First-principles data

compound; space group; system; theory; remark; specific surface energy [J m⁻²]
orthorhombic Gd3FeO6; Cmc2_1; (131) facet; DFT-r2SCAN; may be polar; 1.25
monoclinic YAl31Sb16P16; C2; (11-1) facet; DFT-r2SCAN; -; 0.77
SrPd5Sn3; Cmcm; (010) surface; RPBE; -; 0.65
monoclinic ordered CuAlTe1.5Se0.5; C2; (001) facet; r2SCAN+rVV10; -; 0.57
trigonal bismuth telluroiodide; P3m1; (11-20) facet; r2SCAN+rVV10; -; 0.47
rhombohedral BiSc2I2; R-3m; (0001) facet; r2SCAN+D4; -; 0.09
rhombohedral AgSn4Se8; R-3m; (01-15) facet; RPBE; -; 0.12
orthorhombic CNSF5; Pnma; (011) facet; r2SCAN+rVV10; -; 0.09
orthorhombic CuMnVO4; Cmcm; (010) facet; r2SCAN+U+rVV10; -; 0.76
Y3Ni; Pnma; (010) surface; DFT-r2SCAN; -; 1.07
rhombohedral Ca2Zn15Ga2; R-3m; (10-11) facet; DFT-r2SCAN; -; 1.02
tetragonal TmTi2Pd9; P4/mmm; (112) facet; DFT-r2SCAN; -; 1.90
V6O11; P-1; (103) surface; r2SCAN+U+rVV10; -; 1.04
BiGa(BO3)2; C2; (111) surface; DFT-r2SCAN; -; 0.79
monoclinic Mn3Pd7; C2/m; (40-1) facet; DFT-r2SCAN; -; 1.77
monoclinic Pb7HfSn8Te16; C2/m; (130) facet; r2SCAN+rVV10; perhaps lowered by a distortion; 0.40
hexagonal Mo15S19; P6_3/m; (10-12) facet; DFT-r2SCAN; -; 0.43
monoclinic TiV2O4; C2/m; (31-1) facet; r2SCAN+rVV10; -; 1.35
Co2PtNb4Se12; C2/m; (20-1) surface, no spin; r2SCAN+rVV10; -; 0.19
monoclinic Na2SnSe3; P2_1/c; (110) facet; r2SCAN+rVV10; -; 0.34
rhombohedral K4BaI6; R-3c; (11-20) facet; r2SCAN+rVV10; -; 0.14
tetragonal La16RhSi11; P-4; (100) facet; DFT-r2SCAN; -; 0.94
monoclinic Ni3IrGe4; Pm; (101) facet, non-spin-polarized; DFT-r2SCAN; -; 1.62
orthorhombic SrCu2GeSe4; Ama2; (010) facet; DFT-r2SCAN; -; 0.48
monoclinic Hf2Cr2C3; C2/m; (001) facet; DFT-r2SCAN; -; 1.90
cubic GdPt4In; F-43m; (111) facet; DFT-r2SCAN; -; 1.41
tetragonal BaAl4; I4/mmm; (110) facet; DFT-PBEsol; -; 0.99
monoclinic Ba3Cu4Sb4; C2/m; (201) facet; DFT-r2SCAN; -; 0.57
pyrochlore neodymium ruthenate; -; (110) facet; DFT-r2SCAN; -; 1.27
trigonal Ti2SnO6; P-31m; (10-11) facet; r2SCAN+rVV10; -; 1.18
tetragonal Sm2Ru5Ga9; I4/mmm; (001) facet; DFT-r2SCAN; -; 1.55
stannite CuZn2InS4; I-42m; (110) facet; DFT-r2SCAN; -; 0.54